PBEsol gives CdHgS2 (P3m1, No. 156) (ε_biax = +2.4% in the (0001) plane) a strain energy of 8.160 meV/atom and a mean biaxial stress (tension positive) of 2.244 GPa.
PET-OMat-S (machine-learned potential) gives KRbLaYTe4 (P2/m, No. 10) (ε_biax = -0.8% in the (001) plane) a strain energy of 0.783 meV/atom and a mean biaxial stress (tension positive) of -0.402 GPa.
PBEsol+D3(BJ) gives MgZnO2 (P4/mmm, No. 123) ([110] axis strained uniaxially by +1%) a strain energy of 0.873 meV/atom and a uniaxial stress (+ tensile, − compressive) of 2.917 GPa.
r2SCAN gives Ba2YAg5S6 (C2/m, No. 12) (+1% biaxial strain in (010), no Poisson relaxation) a strain energy of 1.951 meV/atom and a mean biaxial stress (tension positive) of 1.307 GPa.